First-principles data

| compound | space group | system | functional | remark | result |
|---|---|---|---|---|---|
| Ru (ruthenium metal) | P6_3/mmc | Mg substituting for Ru at the (10-11) coherent twin boundary | RPBE on r2SCAN geometries | not checked against measurements | segregation energy (on the tighter site in the fault plane, negative if bound) -0.126 eV; segregation energy (on the lowest site near the fault, negative if bound) -0.199 eV |
| SiC (silicon carbide) | P6_3mc | H_i at the (0001) single Shockley SF (4,2), 6H polytype, Zhdanov numbers counted towards the Si face, charge +1 | r2SCAN | not checked against measurements | segregation energy (on the lowest site in or beside the fault, negative if bound, from the side of the polar fault on which the guest's energy is lower) 0.000 eV |